DFT results

PET-OMat-S (machine-learned potential) gives a neutral boron monovacancy (V_B) (9-fold site) in B4TaW2 in Immm, orthorhombic (35-atom cell, from the pure elements) a formation enthalpy of 0.5 eV.
rev-vdW-DF2 gives a neutral strontium monovacancy (V_Sr) in AgAl2MgSr in Imm2, orthorhombic (25-atom cell, from the pure elements) (remark: doubtful: it includes the strain energy of another functional's geometry) a formation enthalpy of 3.2 eV.
r²SCAN gives neutral platinum on the palladium site (Pt_Pd) (site 2 of 2) in Ba8Pd3Pt2 in C2/m, monoclinic (26-atom cell, from the pure elements) a formation enthalpy of -0.8 eV.
MS1 predicts that a neutral phosphorus monovacancy (V_P) (site 1 of 2) in AuP5Sr8 in I-4, tetragonal (28-atom cell, from the pure elements) (remark: doubtful: it includes the strain energy of another functional's geometry) has a formation enthalpy of 3.1 eV.